DFT results

We ran r2SCAN on AlAs (F-43m) with Ge on 1.56% of the Al sites (3.4×10²⁰ cm⁻³) (periodic array of neutral dopants, at the undoped r2SCAN lattice, site symmetry -43m) (remark: not checked against measurements) and found that its mean nearest-neighbour distance of germanium is 2.531 Å, its displacement of the Ge atom from its ideal lattice site is 0.00 Å, its net magnetisation per impurity atom is 0.63 μ_B and its average nearest-neighbor distance of the replaced atom in the undoped crystal is 2.459 Å. When a CuInP2S6-type CuGaP2Se6 monolayer (lowest-energy structure from a 1×2 supercell search, polar-phase lattice, space group P21) is calculated with r²SCAN+rVV10 (remark: not checked against measurements; only roughly relaxed, and may have returned to the polar or another known form), the energy relative to the polar phase is 44 meV per 10-atom cell, the magnitude of ΔV across it is 0.00 V and the distance between the top and bottom atomic planes is 3.90 Å. We ran PBEsol on rescaled r²SCAN geometries on a freestanding [2-1-10]-oriented nanowire, 0.56 nm in diameter, of Al3Cu2 (space group P-3m1) (longitudinal transport at 300 K, one 7-atom Al4Cu3 unit per period) (remark: not checked against measurements) and found that its conductance in the ballistic limit (Fermi energy shifted by -0.2 eV) is 2.07 G₀, its conductance in the ballistic limit (Fermi energy shifted by -0.1 eV) is 2.29 G₀, its conductance in the ballistic limit (Fermi energy shifted by +0.1 eV) is 1.46 G₀ and its conductance in the ballistic limit (Fermi energy shifted by +0.2 eV) is 2.41 G₀. We ran r2SCAN on an In atom (bonded to 6 O; 3.66 Å from the defect) at an O vacancy holding one H (charge -1; as H on metal; the missing O was bonded to 2 In, 1 Ga and 1 Zn; nearest metals In at 1.7 Å, Zn at 2.2 Å, Ga at 2.3 Å, In at 3.1 Å and Ga at 3.4 Å) in amorphous In-Ga-Zn-O (In:Ga:Zn = 2:3:1) (remark: not checked against measurements; a learned potential made the glass; it may ionize in a larger cell; metals trap two of the electrons, and in HSE06 such forms are almost never as stable as charge +1; without the cell's charged background, about 0.2 eV higher per unit of positive charge; with the core hole its sign may differ) and found that its initial-state contribution to the In 1s binding energy shift from the average over In atoms in the defect-free film is -0.36 eV and its In 1s BE shift (initial state only, same atom, defective minus pristine) is 0.11 eV.